SiGe (Pnnm) by DFT (LDA) => theoretical band gap 0.56 eV [measured: Si0.5Ge0.5 (alloy, amorphous): optical gap = 1.43 eV (film, hydrogenated a-Si,Ge:H, about 50 at.% Ge, magnetron sputtered, Tauc plot)]